Computed values

PBEsol on HSE06 geometries predicts that the complex formed by a substitutional manganese impurity at the gallium site and hydrogen in an interstitial position in wurtzite gallium nitride (charge 0, spin 5/2, about C3v symmetry, nucleus: Ga with 4 N at 1.94 to 1.99 Å, 4.46 Å from the atom with the most spin) (remark: the isotropic part lacks core polarization) has a ⁶⁹Ga isotropic hyperfine coupling of 23.3 MHz and a Ga-69 dipolar hyperfine constant A_dip (A∥ = A_iso + 2A_dip) of 1.55 MHz.